r2SCAN meta-GGA predicts that In2SbAs (P3m1) has an average volume per atom of 31.6 Å³/atom.
SevenNet-l3i5 (machine-learned potential) predicts that Cu2NiSnS4 (I-4) (-0.75% biaxial strain in the (001) plane) has an average volume per atom of 19.4 Å³/atom.
MACE-MPA-0 (machine-learned potential) gives SiSn (#51) (-2% [010] uniaxial strain) an average volume per atom of 27.1 Å³/atom.
SevenNet-0 (machine-learned potential) gives Ga₃InAs₂Sb₂ (#35) (+1% (001) biaxial strain) an average volume per atom of 28.6 Å³/atom.